Task: estimate the DFT-r2SCAN result for NiAuGa (C2/m).
Answer: unsigned quadrupole coupling constant (QCC) of Au 240 MHz and highest-frequency Au NQR line 122 MHz

Q: What does DFT-r2SCAN give for MnCu3Au2 (Fddd)?
A: The unsigned quadrupole coupling constant (QCC) of Au is 33.2 MHz and the highest-frequency Au NQR line is 16.8 MHz.

Task: estimate the DFT-r2SCAN result for KHgIn3 (I4mm).
Answer: unsigned quadrupole coupling constant (QCC) of Hg 156 MHz and highest-frequency Hg NQR line 77.8 MHz

Task: estimate the DFT-r2SCAN result for ScAuZn4 (P6/mmm).
Answer: unsigned quadrupole coupling constant (QCC) of Au 186 MHz and highest-frequency Au NQR line 92.9 MHz

Q: What does DFT-r2SCAN give for BaSr2Ga (P4/mmm)?
A: The unsigned quadrupole coupling constant (QCC) of Sr is 3.93 MHz, the highest-frequency Sr NQR line is 0.656 MHz, the principal component of the electric field gradient at the gallium site is -3.22 ×10²¹ V/m², the Ga quadrupolar asymmetry parameter η_Q is 0.00, the unsigned quadrupole coupling constant (QCC) of Ga is 13.3 MHz and the highest-frequency Ga NQR line is 6.65 MHz.

Q: What does r2SCAN+U give for CoAuF5 (C2/c)?
A: The unsigned quadrupole coupling constant (QCC) of Au is 300 MHz and the highest-frequency Au NQR line is 151 MHz.

Task: estimate the DFT-r2SCAN result for Ni2AuGa (P4/mmm).
Answer: unsigned quadrupole coupling constant (QCC) of Au 219 MHz and highest-frequency Au NQR line 110 MHz

Task: estimate the DFT-r2SCAN result for Sr2Ir3AuGa4 (P-4m2).
Answer: unsigned quadrupole coupling constant (QCC) of Au 331 MHz and highest-frequency Au NQR line 166 MHz

Task: estimate the DFT-r2SCAN result for Ti3MoIr2 (P4/mmm).
Answer: unsigned quadrupole coupling constant (QCC) of Ir 385 MHz and highest-frequency Ir NQR line 193 MHz

Task: estimate the DFT-r2SCAN result for TcOs (P-6m2).
Answer: unsigned quadrupole coupling constant (QCC) of Os 105 MHz and highest-frequency Os NQR line 52.3 MHz

Task: estimate the DFT-r2SCAN result for SrIrPdGaSn (P4/nmm).
Answer: unsigned quadrupole coupling constant (QCC) of Ir 112 MHz and highest-frequency Ir NQR line 55.8 MHz

Q: What does DFT-r2SCAN give for LaIrSn2 (Cmcm)?
A: The unsigned quadrupole coupling constant (QCC) of Ir is 41.5 MHz and the highest-frequency Ir NQR line is 20.8 MHz.

Task: estimate the DFT-r2SCAN result for La6PdAl2 (P-62m).
Answer: unsigned quadrupole coupling constant (QCC) of Al 10.2 MHz and highest-frequency Al NQR line 3.06 MHz

Task: estimate the DFT-r2SCAN result for Sr2AuAl6Si4 (R-3m).
Answer: unsigned quadrupole coupling constant (QCC) of Au 91.8 MHz and highest-frequency Au NQR line 45.9 MHz

Task: estimate the DFT-r2SCAN result for Hf2Ni3IrSi4 (P-4m2).
Answer: unsigned quadrupole coupling constant (QCC) of Ir 187 MHz and highest-frequency Ir NQR line 93.4 MHz

Task: estimate the DFT-r2SCAN result for La2Ir4AuSb3 (P-4m2).
Answer: unsigned quadrupole coupling constant (QCC) of Au 31.0 MHz and highest-frequency Au NQR line 15.5 MHz